First-principles data

When SrMg3Ga2 in C2/m is calculated with r2SCAN, the partial DOS of Sr 4d states at E<sub>F</sub> per eV and Sr atom is 0.37, the partial DOS of Ga 4s states at E<sub>F</sub> per eV and Ga atom is 0.023 and the partial DOS of Ga 4p states at E<sub>F</sub> per eV and Ga atom is 0.63. We ran r²SCAN+rVV10 on monoclinic Y<sub>6</sub>TeSe<sub>5</sub> in C2/m and found that its principal EFG component V<sub>zz</sub> at the Te site is -1.19 ×10²¹ V/m² and its tellurium electric field gradient (EFG) asymmetry parameter is 0.44. We ran r2SCAN on monoclinic Sc-Au-Zn compound ScAuZn<sub>11</sub> in C2/m and found that its principal EFG component V<sub>zz</sub> at the Sc site is -0.51 ×10²¹ V/m², its scandium electric field gradient (EFG) asymmetry parameter is 0.71, its Sc quadrupolar coupling magnitude is 2.71 MHz and its max. NQR freq. (Sc) is 0.549 MHz. When cubic Cr-Fe-Al compound Cr<sub>2</sub>FeAl in F-43m is calculated with r²SCAN+SOC, the orbital moment of Fe for a-axis magnetisation is 0.040 μ_B and the orbital moment of Al for a-axis magnetisation is -0.003 μ_B. We ran r2SCAN on the 119Sn Mössbauer parameters of orthorhombic Mg-Zn-Sn compound Mg<sub>2</sub>Zn<sub>2</sub>Sn in Cmmm and found that its isomer shift (IS) at the Sn site relative to CaSnO<sub>3</sub> or SnO<sub>2</sub> is 2.23 mm/s, its nuclear quadrupole splitting of Sn is -0.86 mm/s, its principal EFG component V<sub>zz</sub> at the Sn site is 10.4 ×10²¹ V/m² and its tin electric field gradient (EFG) asymmetry parameter is 0.15. We ran r2SCAN on cubic Ta-Ir compound Ta<sub>3</sub>Ir in Pm-3n and found that its interband ε<sub>2</sub> at 3 eV is 19 and its interband ε<sub>2</sub> at 5 eV is 9.2. When monoclinic Er<sub>10</sub>Ru<sub>10</sub>C<sub>19</sub> (erbium ruthenium carbide) in Cm is calculated with r2SCAN, the stiffness coefficient c<sub>46</sub> is 0.0 GPa. We ran r2SCAN on trigonal Ta-Nb compound Ta<sub>7</sub>Nb<sub>2</sub> in P-3m1 and found that its L* (CIELAB colour) is 70, its a* value is 8, its b* is -4 and its metric chroma C*<sub>ab</sub> is 9.